{"formula": "Mn2CrGe", "sg": "F-43m", "xc": "DFT (r2SCAN)", "interband ε2 (0.5 eV)": 6.2, "interband ε2 (0.75 eV)": 26, "interband ε2 (1 eV)": 23, "interband ε2 (1.25 eV)": 26, "interband ε2 (1.5 eV)": 20, "interband ε2 (2 eV)": 13}